DFT results

With HSE06 hybrid DFT, we obtain for Al2 Ga1 Ge1 La2 (space group P-6m2) (+1% biaxial strain in the (0001) plane) a V/N of 24.3 Å3/atom.